{"compound": "a-SiO2 with 4.1 surface OH sites per nm²", "system": "band of the scissor of CH2 bonded to C and N (mixed with the antisymmetric deformation of CH3 bonded to C; one mode per cell) at the reacting site after the step O-H* + SiMe3(NEt2) → O-SiMe2(NEt2)* + CH4, in-plane cell area of 1.5 nm²", "method": "GGA-PBEsol", "remark": "not checked against measurements; one small patch, and a learned potential made the glass; the product may have lower forms; rough, from few k-points", "integrated IR absorption intensity per cell, summed over both in-plane polarisations [km/mol]": 10}
{"compound": "amorphous In-Ga-Zn oxide (In:Ga:Zn = 1:4:1)", "system": "O atom (bonded to 3 Ga; 3.02 Å from the defect) at an O vacancy holding two H (charge 0; as two H on metals; the missing O was bonded to 1 In, 1 Ga and 1 Zn; nearest metals Zn at 2.1 Å, Ga at 2.2 Å, In at 2.6 Å, Ga at 2.8 Å and Zn at 3.1 Å)", "method": "r²SCAN", "remark": "such values missed their lab check; a learned potential made the glass", "oxygen-17 quadrupolar coupling C_Q [MHz]": 3.91, "electric-field-gradient (EFG) asymmetry η": 0.86}
{"compound": "wurtzite ZnO", "space_group": "P63mc", "system": "Co on Zn's site, neutral, 3 unpaired electrons, averaged over directions", "method": "PBEsol (partly with r²SCAN force constants) + T-matrix and Boltzmann transport", "remark": "the same calculation in r2SCAN missed its lab check; leaves out scattering by the defect's spin or reorientation; the change in the bonds probably reaches beyond the atoms calculated; sensitive to a small gap between the defect's levels", "phononic thermal conductivity at 300 K with 1 × 10¹⁷ defects per cubic centimeter [W/m·K]": 46.4, "phonon thermal conductivity at 300 K and a defect density of 1 × 10¹⁸ cm⁻³ [W/m·K]": 46.4, "lattice thermal conductivity at 300 K for a defect concentration of 1 × 10¹⁹ cm⁻³ [W/m·K]": 46.2, "phonon thermal conductivity at 300 K and a defect density of 1 × 10²⁰ cm⁻³ [W/m·K]": 45.0, "phonon heat conductivity for 1 × 10²¹ defects per cubic centimeter at 300 K [W/m·K]": 36.9}
{"compound": "cubic Y2O3", "space_group": "Ia-3", "system": "substitutional Cl on the O site (Cl_O), μ_tot(q = 0) = 1 μB, μ_tot(q = -1) = 2 μB", "method": "HISS", "remark": "the host also self-traps holes; such values missed their lab check", "0 K emission peak width (FWHM) for capture of a VBM hole by the -1 charge state [eV]": 0.57}
{"compound": "amorphous Ga-Zn-O with Ga:Zn = 1:1", "system": "O atom (bonded to 1 Ga and 3 Zn; 3.18 Å from the defect) at an O vacancy holding one H (charge -1; as H on metal; the missing O was bonded to 2 Ga and 2 Zn; nearest metals Ga at 1.1 Å, Ga at 1.7 Å, Zn at 2.3 Å, Zn at 2.4 Å and Zn at 3.5 Å)", "method": "LAK on r²SCAN geometries", "remark": "such values missed their lab check; a learned potential made the glass; metals trap two of the electrons", "oxygen-17 quadrupolar coupling C_Q [MHz]": -2.01}
{"compound": "Nb_Hf at the 180° domain wall on (100) in polar orthorhombic HfO2 (space group Pca2_1)", "system": "tetragonal component reversed, polar layers kept in register, charge +1, site (0, 0, 0) in fractional coordinates of the non-polar parent cell, 51 Å² of wall for each defect, switching path with O crossing the cation plane", "method": "PBEsol on r²SCAN+rVV10 geometries", "remark": "not checked against measurements; uncorrected for its images' field, which can attract the wall", "activation energy of the single wall step that crosses the defect, taken in the easier direction [eV]": 0.128, "migration barrier for the domain-wall step through the defect, harder direction [eV]": 0.200, "overall DW propagation barrier across the defect site (easier direction) [eV]": 0.197, "highest overall energy barrier for domain-wall motion past the defect in the harder direction [eV]": 0.200}
{"compound": "AlN, layered hexagonal, buckling suppressed by constraint, cation-site dopants Ga (8.33%) and La (8.33%)", "system": "fully relaxed Al40Ga4La4N48 supercell, one special quasi-random structure", "method": "LDA", "remark": "the same calculation in HSE06 missed its lab check", "calculated Eg (counting any defect levels) [eV]": 2.4}
{"compound": "HfO2", "space_group": "Pca2_1", "system": "N–N complex (N_O–N_O), charge -1, spin 1/2, on the O site with 3 Hf at a mean 2.10 Å and the O site with 4 Hf at a mean 2.18 Å, about C1 symmetry, nucleus: N with 4 Hf at 2.08 to 2.17 Å, part of the defect, 2.77 Å from the atom with the most spin", "method": "r²SCAN on HSE06 geometries", "remark": "this charge is never the stable one; the electron may be partly the host's own; in a test radical the isotropic part was over 25% off the all-electron value", "¹⁴N Fermi contact hyperfine constant [MHz]": 10.3, "¹⁴N dipolar HFCC A_dip (A∥ = A_iso + 2A_dip) [MHz]": 3.81}
{"compound": "amorphous In-Ga-Zn-O (In:Ga:Zn = 5:1:3)", "system": "random O atom, defect-free", "method": "LAK with a full core hole on r²SCAN geometries", "remark": "such values missed their lab check; a learned potential made the glass", "normalized first moment of the O K-edge XAS (528 to 548 eV, 1 eV broadening, aligned to the measured ZnO peak), averaged across the 5 sites with bonds to 2 In and 1 Zn [eV]": 538.27, "normalized first moment of the O K-edge XAS (528 to 548 eV, 1 eV broadening, aligned to the measured ZnO peak), averaged across the 10 sites with bonds to 2 In and 2 Zn [eV]": 538.43, "normalized first moment of the O K-edge XAS (528 to 548 eV, 1 eV broadening, aligned to the measured ZnO peak), averaged across the 8 sites with bonds to 3 In and 1 Zn [eV]": 538.30, "site-averaged O K-edge XANES centroid for O coordinated by 1 In + 1 Ga + 2 Zn (3 sites, range 528–548 eV, broadening 1 eV, aligned to the experimental ZnO peak) [eV]": 538.37, "normalized first moment of the O K-edge XAS (528 to 548 eV, 1 eV broadening, aligned to the measured ZnO peak), averaged across the 3 sites with bonds to 1 In and 3 Zn [eV]": 538.43}
{"compound": "orthorhombic Sb2Se3", "system": "substitutional Si on the Se site (Si_Se), at the 4c position, 3 × Sb at ⟨d⟩ = 2.87 Å, under the growth limit most favourable to the dopant (Δμ_Si = -0.54 eV, Δμ_Se = -0.48 eV, zero = pure element)", "method": "r²SCAN+rVV10 with HSE06 band edges", "remark": "not checked against measurements", "defect formation energy at the valence band maximum (q = -2) [eV]": 4.00, "energy of defect formation with the Fermi level at the gap centre [eV]": 2.03}
{"compound": "cyclo[C(CH2)CHCHCHCH] on the Al-terminated (110) surface of D0₂₃ ZrAl3", "method": "detailed balance with unit sticking on r²SCAN+rVV10//rev-vdW-DF2", "remark": "the same calculation in rev-vdW-DF2 missed its lab check on binding energies", "log10(k_des/s⁻¹) at 200 °C": -4.8, "log10(k_des/s⁻¹) at 300 °C": -1.0, "log10(k_des/s⁻¹) at 400 °C": 1.6}
{"compound": "bare TiO2 anatase (101) surface", "system": "surface Ti atom (bonded to 5 O, and to Cl of the adsorbate; 0.8 Å below the adsorbate-free surface's top heavy atom) beside intact adsorbed Si2Cl6, surface concentration Γ = 0.86 nm⁻²", "method": "PBEsol ΔSCF on r²SCAN+rVV10 geometries", "remark": "its lab check passed, but had no case like this; its calibration, in a metal, may not carry over; at best metastable, as a reacted form is lower; less sure for a transition metal in a compound", "Ti 2p3/2 core ionization energy (relative to the vacuum level of the surface with no adsorbate, calibrated using one experimental peak) [eV]": 462.84}
{"compound": "Si(100)-(2×1), with one Cl on each dimer atom", "system": "C atom (in C4H11N; bonded to 3 H and C; one of 3 alike) of reacted tBuNH2 (bonded to the surface, from which Cl came loose), coverage 0.85 per nm²", "method": "r²SCAN ΔSCF on r²SCAN+rVV10 geometries", "remark": "other products may be lower", "C 1s core ionization energy (relative to the vacuum level of the surface with no adsorbate, calibrated using one experimental peak) [eV]": 290.33}
{"compound": "reaction TiI4(gas) + 6 SiHCl3(gas) ⟶ TiSi2(solid) + 4 SiCl3I(gas) + 6 HCl(gas)", "method": "RPBE//rev-vdW-DF2", "remark": "this method missed its lab check, putting depositions too far uphill", "reaction energy (electronic) [eV]": 5.20, "free energy of reaction, ΔGr, at 200 °C and a partial pressure of 1 bar for each gas [eV]": 3.42, "free energy of reaction, ΔGr, at 300 °C and a partial pressure of 1 bar for each gas [eV]": 3.07, "free energy of reaction, ΔGr, at 400 °C and a partial pressure of 1 bar for each gas [eV]": 2.72}
{"compound": "bilayer of H-MoSeTe (Te-Mo-Se from the bottom) on H-MoSeTe (Se-Mo-Te from the bottom) in AbA AbA stacking", "system": "stacking order: bottom → top, anions: uppercase", "method": "HSE06-D3(BJ) on r²SCAN+rVV10 geometries", "remark": "not checked against measurements; sensitive to the layer spacing, which this method didn't relax", "relative stacking energy (AbA BcB set to zero) [meV per unit cell]": 152.02}
{"compound": "CH3CH2OH* → CH2CH2OH* + H* on Ru(0001) at a precoverage of 1.3 COD per nm²", "system": "1.59 nm² cell, cod: 1,5-cyclooctadiene", "method": "harmonic transition-state theory on RPBE//rev-vdW-DF2", "remark": "any barrier to entering the layer is left out", "log10 γ (reaction probability per gas-phase collision with the surface, no blocking by the layer, 300 °C)": -13.3}
{"compound": "rock-salt Zn0.67Mg0.33O with 4.17% of the cations replaced by Li and 2.08% of the O atoms removed for charge neutrality", "system": "fully relaxed Zn30Mg16Li2O47 supercell, one special quasi-random structure", "method": "HSE06 on r²SCAN+rVV10 geometries", "remark": "the same calculation in r2SCAN+rVV10 missed its lab check", "relative energy (wurtzite phase = 0) [meV per formula unit]": 87.4}
{"compound": "a Si dangling bond (backed by two C and one N) with added O near the interface of nitrided SiO2 on 4H-SiC(11-20)", "system": "0.7 Å into the 4H-SiC from interface 2", "method": "r²SCAN", "remark": "one site in one model; the site was built around H, so may be tight; a lower structure may be missing; the passivant also bonds to other atoms; not checked against measurements", "energy required to remove the O atom to a free neutral atom at fixed defect charge +1 [eV]": 2.84}
{"compound": "aqueous conversion of [Cu(C6H12NO4)(H2O)2]⁺ (distorted octahedral, doublet, ligand bound by 2 alcohol OH, 1 amine N and 1 carboxyl O, protonated at coordinated alcohol O ×2) to [Cu(C6H12NO4)(H2O)]⁺ (square pyramidal, doublet, ligand bound by 2 alcohol OH, 1 amine N and 1 carboxyl O, protonated at coordinated alcohol O ×2)", "system": "balanced by liquid water; ligand, in any protonation state: bicinate", "method": "r²SCAN-D4/SMD//B3LYP-D4 with no outer waters", "remark": "not checked against measurements", "standard Gibbs free energy change at 25 °C [kJ mol⁻¹]": 0.6}
{"compound": "InGaZnO4", "space_group": "P2/m", "system": "N–Mg complex (N_O–Mg_Zn), cation-ordered structure, O site coordinated by 2 Ga + 2 Zn, average distance 1.99 Å, total magnetic moment 1 μB for q = +2 and 0 μB for q = +1, metastable configuration for q = +1", "method": "HISS", "remark": "one charge is never the lowest (negative U); the pair isn't bound at some charges; such values missed their lab check", "reorganization energy in charge state +2, from the optimized geometry of charge state +1 [eV]": 1.41, "Huang-Rhys parameter for charge state +2, from the relaxed geometry of charge state +1": 33, "effective mode energy in charge state +2, one-dimensional +2/+1 configuration coordinate [meV]": 39, "reorganization energy in charge state +1, from the optimized geometry of charge state +2 [eV]": 1.45, "Huang-Rhys parameter for charge state +1, from the relaxed geometry of charge state +2": 36, "effective mode energy in charge state +1, one-dimensional +2/+1 configuration coordinate [meV]": 37}
{"compound": "the first transition state in the aqueous oxidation of the Ge-Si bond of GeH2-Si on an edge of a ten-atom cage cut from silicon and capped with H, as on a (100) face, with Si elsewhere (a cluster model of SiGe) by H2O2", "system": "3 further explicit waters, etchant at 1 mol/L, multistep oxidation; at this point: Si-O forms and 2 H transfers", "method": "B3LYP-D4/C-PCM", "Ge–Si distance to the leaving group [angstrom]": 2.573, "magnitude of the imaginary wavenumber [cm⁻¹]": 489}
{"compound": "surface obtained from clean α-MoO3(010) by exchanging 3.1 O/nm² for 2 F apiece", "system": "reaction O(surface) + 2 HF(g) → 2 F(surface) + H2O(g), surface area of 1.29 nm² per cell", "method": "r²SCAN+rVV10", "remark": "not checked against measurements; the slab may be too thin", "mean reaction energy between 1.5 nm⁻² and this coverage [eV]": -0.58}
{"compound": "amorphous In-Ga-Zn-O (In:Ga:Zn = 2:1:3)", "system": "Ga atom (bonded to 4 O; 3.46 Å from the defect) at interstitial H (charge -1; as a hydroxyl; nearest metals Zn at 2.3 Å, Zn at 2.3 Å, Zn at 2.5 Å, Zn at 2.6 Å and Zn at 2.8 Å)", "method": "r²SCAN", "remark": "not checked against measurements; a learned potential made the glass; metals trap two of the electrons, and in HSE06 such forms are almost never as stable as charge +1; includes a lasting rearrangement of the glass; without the cell's charged background, about 0.2 eV higher per unit of positive charge; with the core hole its sign may differ", "initial-state chemical shift of the Ga 1s binding energy from its mean in the defect-free film [eV]": -0.20, "initial-state chemical shift of the Ga 1s XPS binding energy from the same atom's defect-free value [eV]": 0.00}
{"compound": "gaseous GaF3(PMe3)", "system": "name: trifluoro(trimethylphosphine)gallium", "method": "G0W0@ωB97X-D3(BJ)//ωB97X-D3(BJ)", "remark": "not checked against measurements", "electron binding energy of occupied level 14, numbered downward from the highest with degenerate levels taken together [eV]": 26.3, "electron binding energy of occupied level 15, numbered downward from the highest with degenerate levels taken together [eV]": 34.5}